First-principles data

Formula & Symmetry & Case & Functional & Remark & Result & experimental value \\
\hline
cubic B$_6$Na & Pm$\bar{3}$m & - & PBEsol, quasi-harmonic to first order & - & average linear thermal expansion coefficient at 300 K (PBEsol) 5.0 ×10⁻⁶ K⁻¹; linear thermal expansivity α averaged from 300 K to 1000 K using the PBEsol functional 7.2 ×10⁻⁶ K⁻¹; GGA-PBEsol mean Grüneisen coefficient at 300 K 0.82 & - \\
ThZrBr8 & C2 & - & r2SCAN+rVV10 & - & formation energy -1.72 eV per atom & - \\
rhombohedral CdCl$_2$ (cadmium chloride) & R$\bar{3}$m & - & r2SCAN+rVV10, averaged at 300 K & - & direction-averaged hole mass 1.696 m₀ & - \\
hexagonal CoP$_2$W & P6$_3$/mmc & - & r2SCAN & - & energy width of the hyperbolic regime 0.00 eV; CIE 1976 a,b chroma 6; CIELAB L* 73; a* 6; color coordinate b* -2; lowest plasma energy ħω_p over all polarisations 4.03 eV & - \\
tetragonal CoH$_5$K$_2$ & P4/mmm & - & r2SCAN, harmonic & - & lowest Γ-point optical phonon frequency (r2SCAN, negative if imaginary) 109 cm-1; r2SCAN maximum zone-center phonon frequency without the nonanalytic correction 1789 cm-1; lowest wavenumber of the cell-doubling phonons calculated with r2SCAN (negative if imaginary) 26 cm-1; r²SCAN minimum phonon frequency (negative if imaginary, otherwise set to 0) 0 cm-1; ω$_{max}$ (r2SCAN) 1790 cm-1; mean vibrational frequency from the r²SCAN functional 711 cm-1 & - \\
hexagonal CsTiCl$_3$ (cesium titanium trichloride) & P$\bar{6}$m2 & - & PBE & - & net magnetization 0.00 μB per atom & - \\
filled skutterudite Fe4CeP12 & - & - & r2SCAN & - & density ρ 5.22 g cm⁻³; ΔE vs. competing phases -41 meV/atom; cohesive energy (E$_{coh}$) 4.32 eV per atom & - \\
scheelite calcium tungstate & - & - & r2SCAN & - & calculated lowest direct bandgap 4.60 eV & - \\
trigonal Bi$_5$In$_4$Na$_3$O$_{18}$ & P3 & temperature: 300 & Boltzmann equation in PET-MAD, on a structure that the potential relaxed and DFT didn't & - & isotropic average of the lattice thermal conductivity κ$_l$ at 300 K from MLP-based BTE calculations 0.99 W/(m K); κ$_{ph}$ at 300 K along the most thermally conductive direction, from the BTE using a machine learning potential (MLP) 1.07 W/(m K); smallest eigenvalue of κ$_{lat}$ (ML potential, phonon BTE, T = 300 K) 0.83 W/(m K); ratio of largest to smallest principal lattice thermal conductivity at 300 K from the phonon Boltzmann equation with a machine-learnt potential 1.29; isotropic average of κ$_l$ at 300 K in the absence of isotopic disorder (MLFF-based Boltzmann transport calculation) 0.99 W/(m K); mean frequency-normalised phonon linewidth at 300 K from MLIP-based Boltzmann transport 6.4 % & - \\
stannite Cu2MnSnS4 & I-42m & - & r2SCAN+rVV10 & - & calculated energy gap 0.51 eV & band gap 1.59 eV (stannite, direct) \\
RhAuAl4 & I41/amd & - & r2SCAN & - & density ρ 6.48 g cm⁻³; ΔE vs. competing phases 72 meV/atom; cohesive energy (E$_{coh}$) 4.48 eV per atom; electronic density of states at the Fermi level N(E$_F$) 0.38 per eV per atom & - \\
orthorhombic Ag$_2$In & Cmcm & - & r2SCAN & - & bulk modulus B 84 GPa & - \\
tetragonal As$_2$BIn & I$\bar{4}$2d & - & PBEsol, harmonic & - & lowest Γ-point optical phonon frequency (PBEsol, negative if imaginary) 74 cm-1; highest Γ-point phonon frequency without LO-TO splitting (PBEsol) 578 cm-1; minimum phonon wavenumber over wave vectors that double the unit cell (DFT-PBEsol, negative when imaginary) 60 cm-1; most negative phonon frequency (PBEsol, 0 if no imaginary modes) 0 cm-1; PBEsol wavenumber of the highest phonon mode 584 cm-1; average phonon frequency (PBEsol) 260 cm-1 & - \\
Li7Ag2As3 & I-4m2 & - & DD-r2SCANH with spin-orbit coupling & - & lowest direct band-to-band transition energy minus band gap in DD-r2SCANH 0.00 eV & - \\
orthorhombic CaHfS$_3$ (calcium hafnium sulfide) & Pnma & - & r2SCAN+rVV10 & - & calculated energy gap 0.96 eV & - \\
HfZr2N3 & P-3m1 & - & r2SCAN & - & volume per atom 11.9 Å3/atom & - \\
rhombohedral CsLuS$_2$ & R$\bar{3}$m & - & r2SCAN & - & electronic contribution to the dielectric constant 4.70; min. optical phonon freq. 56 cm-1; phonon ω$_{max}$ 291 cm-1 & - \\
orthorhombic BiCa$_2$S$_4$Tl & Cmmm & - & r2SCAN+rVV10 & - & net magnetization 0.00 μB per atom & - \\
A15 IrTi$_3$ & Pm$\bar{3}$n & - & r2SCAN & - & maximum on-site magnetic moment 0.34 μ_B; net magnetization 0.07 T; abs(P(E$_F$)) 1 %; energy by which FM order is favored over the best competing order -4 meV per magnetic atom & - \\
rhombohedral BaIn$_2$Mo$_2$O$_8$ & R$\bar{3}$m & - & r2SCAN & - & net magnetization 0.00 μB per atom & - \\
tetragonal Mn$_2$NaSSb & P4mm & - & r2SCAN & - & net magnetization 0.00 μB per atom & - \\
4Hc-tantalum diselenide & - & - & r2SCAN & - & width of the transparency window above the lowest plasmon 0.43 eV; energy width of the hyperbolic regime 0.30 eV; CIE 1976 a,b chroma 8; CIELAB L* 60; a* -2; color coordinate b* -7 & - \\
rhombohedral Mg(OH)Cl (magnesium hydroxychloride) & R3m & - & LDA & - & inverse absorption coefficient α⁻¹ at 30.4 nm from time-dependent density functional theory 52.5 nm; inverse absorption coefficient α⁻¹ at 58.4 nm from time-dependent density functional theory 12.2 nm; TDDFT reflectance at 30.4 nm 0.29 %; TDDFT reflectance at 58.4 nm 8.1 %; ratio of the absorption depth at 30.4 nm to that at 58.4 nm 4.3 & - \\
RbPt & Cmcm & - & r2SCAN+rVV10 & the magnetic order is undecided & net magnetization 0.06 μB per atom & - \\